Simulation summary

crystal	space group	case	method	remark	result
CH3CH2I* → CH3CHI* + H* on Mo(110) precovered with 2.7 CH2CHCH2/nm²	-	simulation cell of 1.12 nm² in the surface plane	RPBE//rev-vdW-DF2	the barrier may be too high, as the path starts above the reactants' lowest state; a reactant or product has no intact minimum; further bonds break past the saddle	activation barrier relative to the adsorbed reactant 1.26 eV
single Al adatom on diamond(111) with one H on each top C atom	-	-	transition-state theory on r²SCAN+rVV10	this method missed its lab check on barriers; a lower point lies beside this saddle; the prefactor is assumed, and may be tenfold off; only a scale, as the barrier is under 3 kT	k_hop per path along the easiest direction (T = 25 °C) 5.5e+12 s⁻¹; k_hop per path along the easiest direction (T = 100 °C) 7.1e+12 s⁻¹; k_hop per path along the easiest direction (T = 250 °C) 1e+13 s⁻¹; k_hop per path along the easiest direction (T = 400 °C) 1.3e+13 s⁻¹
Ta(N(CH3)2)4(SiH3) + SiH3N(CH3)2 product channel of the gas-phase Ta(N(CH3)2)5 + Si2H6 reaction	-	-	PBE0-D3(BJ)//ωB97X-D3(BJ)	not checked against measurements	ΔH_rxn at 298 K 14.8 kJ/mol
amorphous In-Zn oxide (In:Zn = 1:3)	-	Zn atom (bonded to 4 O at 1.90 to 2.07 Å), defect-free, quenched sample 6	HSE06 on r²SCAN geometries	such values missed their lab check; a learned potential made the glass	⁶⁷Zn quadrupole coupling constant (C_Q) -26.6 MHz
N6 Ta5	No. 193	In interstitial migration	optB86b-vdW on r²SCAN geometries	not checked against measurements; a lower path may be missing; may be a little too low, as the path may rely on the cell's periodic images	migration energy for three-dimensional diffusion 6.25 eV; solution energy at the highest saddle point, relative to bulk In 11.02 eV; migration barrier for purely interstitial diffusion, without occupying a host lattice site 14.06 eV
surface-fluorinated β-Ga2O3(010), 11.6 F nm⁻²	-	ligand transfer F* + TiBr4 → Br* + TiFBr3, which hands Br to a top Ga atom (originally bonded to 3 F and 2 O), lateral cell area of 1.37 nm²	rev-vdW-DF2//r²SCAN+rVV10	not checked against measurements; the surface is metastable, as it has a lower form	E_ads before reaction (negative = bound) -1.22 eV; reaction energy from the separated reactants to the separated products -0.76 eV; energy of the adsorbed product state with respect to the separated reactants -1.07 eV; energy change on desorption of the gaseous product 0.30 eV
aqueous Si(OSiH3)3-OH + H3PO4 + H3O⁺ reaction (Si–O cleavage, SiO2 cluster model)	-	with 3 extra water molecules treated explicitly, 1 mol L⁻¹ preassembled etchant, via an associative pathway	ωB97M-V/SMD//B3LYP-D4	this method missed its lab check; the change with temperature is unreliable	Gibbs free energy barrier at 80 °C (largest rise from the reactants or any preceding minimum) 80.1 kJ/mol; per-bond log10 TST rate (rate in s⁻¹) for 1 M preassociated etchant at T = 80 °C 1.0; Gibbs free energy barrier at 160 °C (largest rise from the reactants or any preceding minimum) 98.0 kJ/mol; per-bond log10 TST rate (rate in s⁻¹) for 1 M preassociated etchant at T = 160 °C 1.1
amorphous Ga-Zn oxide (Ga:Zn = 1:5)	-	O atom (bonded to 4 Zn; 2.50 Å from the defect) at an O vacancy (charge +2; the missing O was bonded to 4 Zn; nearest metals Zn at 1.6 Å, Zn at 1.9 Å, Zn at 2.2 Å, Zn at 2.5 Å and Zn at 3.1 Å)	r2SCAN	such values missed their lab check; a learned potential made the glass; includes a lasting rearrangement of the glass	nuclear quadrupole coupling constant C_Q of ¹⁷O 2.07 MHz; ηQ 0.16
bare tetragonal SrTiO3(001), SrO-ended	-	ordered monolayer of the sulfonic acid C8H18O3S (R-SO3H → RSO3* + H*, R = octyl, H* on a surface anion), 2.2 molecules per nm², 2 per cell	rev-vdW-DF2	this kind of calculation missed its lab check; such tilts were far too large	average tail tilt angle from the surface normal 78 °
Al1 N2 Ti1	No. 141	iodine trapped by the titanium vacancy, I next to 6 N and 3 Ti, one Al atom moved from its own site to a site of Ti, including the vacancy's formation, I taken from I2 gas, removed Ti referred to the pure element	r2SCAN	not checked against measurements	solution energy without ZPE correction 12.66 eV; heat of solution with zero-point correction 12.70 eV
gas-phase dissociative electron attachment e⁻ + BMe3(SMe2) → BMe2(SMe2) + CH3⁻	-	-	r²SCAN-D4//ωB97X-D3(BJ)	not checked against measurements	thermodynamic threshold (T = 0 K) 3.48 eV
the gas-phase dissociative electron attachment e⁻ + Zn(dmp)2 → Zn(dmp)⁻ (rearranged) + dmp	-	dmp: 3-dimethylaminopropyl	B2GP-PLYP-D3(BJ)//ωB97X-D3(BJ)	not checked against measurements	thermodynamic threshold (T = 0 K) 2.86 eV
amorphous In-Zn oxide (In:Zn = 1:2)	-	Zn atom (bonded to 6 O; to 4 O without the defect; 3.80 Å from the defect) at interstitial H (charge -1; as a hydroxyl; nearest metals Zn at 2.3 Å, In at 2.4 Å, Zn at 2.5 Å, Zn at 2.6 Å and In at 3.1 Å)	LAK on r²SCAN geometries	such values missed their lab check; a learned potential made the glass; it may ionize in a larger cell; metals trap two of the electrons, and in HSE06 such forms are almost never as stable as charge +1; includes a lasting rearrangement of the glass	⁶⁷Zn quadrupole coupling constant (C_Q) -16.1 MHz
In-substituted Si3Ge (P-4m2, 0.521% of Si atoms replaced, dopant density 1.9×10²⁰ cm⁻³)	-	ordered alloy, neutral dopant supercell, mm2 site bonded to 2 Si and 2 Ge, cell not relaxed after doping (undoped r2SCAN lattice), no spin-orbit	LAK on r²SCAN geometries	the same calculation in HSE06 missed its lab check; another form is close in energy, and other methods may prefer it	optical effective mass m*_opt (undoped host, rigid bands, same hole concentration) 0.328 mₑ; unscreened free-carrier plasma energy from rigid emptying of the undoped host's valence bands to the same hole concentration 0.890 eV
Al3 Ni2	No. 164	vacancy-mediated Nb diffusion, Al-site substitutional–vacancy pair, vacancy also on the Al site	PBEsol on r²SCAN geometries	not checked against measurements; a lower resting form in this method isn't counted; a structure wasn't relaxed in its final electronic state	vacancy–solute binding energy, positive for attraction 0.40 eV
bare Co(0001)	-	surface Co atom (bonded to 9 Co, and to C of the adsorbate; level with the adsorbate-free surface's top heavy atom; one of 3 alike) beside the adsorbed product of the step AlMe3 → AlMe2* + Me*, coverage 1.19 per nm²	PBEsol ΔSCF on r²SCAN+rVV10 geometries	its lab check passed, but had no case like this; its calibration, in a metal, may not carry over; the product may have lower forms; about the mean of a spin-split line	Co 2p3/2 BE (vs. EF, one-point calibration to experiment) 778.19 eV